Simulation summary

Calculations on the (100) surface of LiAgSO4 [I-4] (7.6 Å film) with WC (remark: doubtful: it includes the strain energy of another functional's geometry) yield a surface energy σ of 0.4 J m⁻².
With PBEsol, we obtain for a (110) slab of Hf3ZrCo2 intermetallic [Pmc2_1] (11.4 Å thin film) a surface energy σ of 2.2 J m⁻².
With HSEsol, we obtain for a (101) slab of cobalt germanide CoGe2 [I4/mcm] (3.8 Å thin film) (remark: doubtful: it includes the strain energy of another functional's geometry) a surface energy σ of 1.2 J m⁻².
Calculations on a (100) slab of strontium molybdenum nickel phosphide SrMoNiP2 [I-4m2] (3.9 Å thin film) with PBEsol yield a surface energy σ of 1.4 J m⁻².
With HSE06, we obtain for a (110) slab of YPtPdIn intermetallic [F-43m] (4.7 Å thin film) (remark: doubtful: it includes the strain energy of another functional's geometry) a surface energy σ of 1.0 J m⁻².
Calculations on a (11-20) slab of La2IrAg intermetallic [R-3m] (4.2 Å thin film) with r²SCAN+SOC yield a surface energy σ of 0.9 J m⁻².
Calculations on a (110) slab of Mg2ZrTi intermetallic [P4mm] (10.5 Å thin film) with r²SCAN+D3(BJ) yield a surface energy σ of 1.6 J m⁻².
Calculations on a (100) slab of Nb8Au intermetallic [I4/mmm] (19.3 Å thin film) with SOGGA (remark: doubtful: it includes the strain energy of another functional's geometry) yield a surface energy σ of 3.2 J m⁻².
With SOGGA, we obtain for a (10-10) slab of CaPt2 intermetallic [P6_3/mmc] (4.6 Å thin film) (remark: doubtful: it includes the strain energy of another functional's geometry) a surface energy σ of 1.5 J m⁻².
With PBEsol, we obtain for a (110) slab of Ge2SnTe4 [C2/m] (3.9 Å thin film) a surface energy σ of 0.3 J m⁻².
Calculations on the (11-20) surface of PtB [P-3m1] (9.2 Å film) with HISS+SOC (remark: doubtful: it includes the strain energy of another functional's geometry) yield a surface energy σ of 2.1 J m⁻².
With rev-vdW-DF2, we obtain for a (110) slab of Y3Rh2In intermetallic [P4/mmm] (9.5 Å thin film) (remark: doubtful: it includes the strain energy of another functional's geometry) a surface energy σ of 1.2 J m⁻².
Calculations on the (11-20) surface of La2Ni2AsP [P-6m2] (8.1 Å film) with GAM (remark: doubtful: it includes the strain energy of another functional's geometry) yield a surface energy σ of 0.9 J m⁻².
With PET-MAD-S 1.6 (machine-learned potential), we obtain for a (11-20) slab of PtAgBi6 intermetallic [R-3] (3.5 Å thin film) a surface energy σ of 0.4 J m⁻².
Calculations on the (110) surface of CuSnSb2 [I-42d] (10.9 Å film) with r²SCAN yield a surface energy σ of 0.6 J m⁻².
Calculations on a (11-20) slab of strontium gold phosphide SrAuP [P-6m2] (8.5 Å thin film) with PET-OMat-S (machine-learned potential) yield a surface energy σ of 0.7 J m⁻².
Calculations on a (100) slab of Y2Ni2Sn intermetallic [P4/mbm] (3.6 Å thin film) with r²SCAN yield a surface energy σ of 1.4 J m⁻².
Calculations on a (10-10) slab of cobalt molybdenum phosphide CoMoP2 [P6_3/mmc] (14.2 Å thin film) with r²SCAN yield a surface energy σ of 2.1 J m⁻².
Calculations on a (001) slab of lithium uranium nitride LiUN2 [I4_1/amd] (16.5 Å thin film) with r²SCAN yield a surface energy σ of 0.8 J m⁻².
With HSE06, we obtain for the (101) surface of Y2Ti2O5S2 [I4/mmm] (3.7 Å film) a surface energy σ of 0.7 J m⁻².
Calculations on a (110) slab of calcium gallium silicide Ca3Ga4Si2 [C2/m] (7.8 Å thin film) with HSE06 (remark: doubtful: it includes the strain energy of another functional's geometry) yield a surface energy σ of 1.1 J m⁻².
With EAM (force field), we obtain for a (100) slab of Ta5Pd intermetallic [Cmmm] (9.2 Å thin film) a surface energy σ of 1.8 J m⁻².
Calculations on a (010) slab of palladium selenide Pd5Se [C2/m] (6.5 Å thin film) with SevenNet-0 (machine-learned potential) yield a surface energy σ of 0.8 J m⁻².
With r²SCAN+D3(BJ), we obtain for the (111) surface of Hf6In2S [Fm-3m] (15.8 Å film) a surface energy σ of 2.3 J m⁻².